Calculated properties

Within MACE-MPA-0 (machine-learned potential), BaCaHf₂O₆ [I4̄2m, No. 121] is found to have a highest Γ-point phonon frequency of the simulation cell of 771.1 cm⁻¹.